Task: estimate the r2SCAN+rVV10 shifted to the HSE06 gap result for CsSmTiS4 in No. 11.
Answer: index of refraction at 589 nm for light polarized perpendicular to the ab-plane 2.35, refractive index along the b axis at 589 nm 2.40 and na(589 nm) 2.49